Computed values

a free-standing (100) film of 8 cation layers cut from polar orthorhombic (Pca21) HfO2, polar axis c, with 2 × (O replaced by 2 F) on each face per 25 Å² cell by r2SCAN+rVV10 (remark: not checked against measurements) → average cation Bader charge in cation layer 1 from the surface (averaged over both surfaces) 2.74 e, average cation Bader charge in cation layer 2 from the surface (averaged over both surfaces) 2.66 e, average cation Bader charge in cation layer 3 from the surface (averaged over both surfaces) 2.66 e, average cation Bader charge in cation layer 4 from the surface (averaged over both surfaces) 2.66 e
a free-standing (101) film of 7 cation layers cut from polar orthorhombic (Pca21) Hf0.5Zr0.5O2, polar axis c, Hf and Zr in alternate planes, bare by r2SCAN+rVV10 (remark: not checked against measurements) → ⟨q_Bader⟩ of cations in cation layer 1 (numbered from the surface that P points to) 2.57 e, ⟨q_Bader⟩ of cations in cation layer 2 (numbered from the surface that P points to) 2.65 e, ⟨q_Bader⟩ of cations in cation layer 3 (numbered from the surface that P points to) 2.67 e, ⟨q_Bader⟩ of cations in cation layer 4 (numbered from the surface that P points to) 2.67 e, ⟨q_Bader⟩ of cations in cation layer 5 (numbered from the surface that P points to) 2.68 e, ⟨q_Bader⟩ of cations in cation layer 6 (numbered from the surface that P points to) 2.66 e